According to r2SCAN+rVV10, cubic SrTiO$_{3}$(110) on a tetragonal SnO$_{2}$(110) substrate has an interface separation energy of 1.07 J/m², a closest atomic contact across the interface of 2.03 Å and an interface dipole Δ of -1.05 eV. According to r2SCAN+rVV10, a film of Ag(001) on Ta-ended 211 MAX-type Ta$_{2}$AlC(0001) has a work of interfacial separation per unit area of 3.12 J/m², a metal–substrate work of adhesion W$_{a}$ (not exceeding 2σ_metal) of 2.59 J/m², a wetting angle θ of 0 degrees and an interface distance d$_{int}$ of 2.33 Å. According to r2SCAN+rVV10 with HSE06 band edges, cubic LaNi$_{2}$(110) deposited on cubic AlAs(110) (remark: this method failed a lab check: a barrier's change between two metals on one substrate) has an electron barrier height of 0.86 eV and a hole barrier height of 1.12 eV. At the r2SCAN with hybrid band edges level, a-Si$_{0.5}$Zr$_{0.5}$O$_{1.22}$N$_{0.52}$/GaN (remark: a learned potential made the glass) shows a VBO (barrier for holes) of 0.126 eV. According to HSE06 + spin-orbit coupling, Si0.03125Ge0.96875/Si on Ge(001) has a barrier height for electrons going from Si$_{0.03125}$Ge$_{0.96875}$ to Si of -0.767 eV, a barrier height for holes going from Si$_{0.03125}$Ge$_{0.96875}$ to Si of 0.503 eV, a calculated band gap of Si$_{0.03125}$Ge$_{0.96875}$ of 0.733 eV and a calculated band gap of Si of 0.469 eV. According to r²SCAN, Pt-for-Ni substitution at the NiSi/Si interface, NiSi(100) ∥ Si(111) (1.3×10¹⁴ per cm²) (remark: an idealized interface; this method failed its lab check) has an electron Schottky barrier height shift, doped minus undoped of 0.00 eV. According to r2SCAN+rVV10, Sr(111) on C-ended WC(0001) (tungsten carbide structure) has a work of interfacial separation per unit area of 3.34 J/m², a metal–substrate work of adhesion W$_{a}$ (not exceeding 2σ_metal) of 0.86 J/m², a wetting angle θ of 0 degrees and an interface distance d$_{int}$ of 1.78 Å. According to r2SCAN+rVV10, the HfSiS–ML WSe$_{2}$ interface has a work of separation without relaxation of 0.303 J/m², a vertical distance between the monolayer and the surface of 3.427 Å, a contact work function of 4.696 eV and a sheet-induced vacuum level shift of 0.033 eV.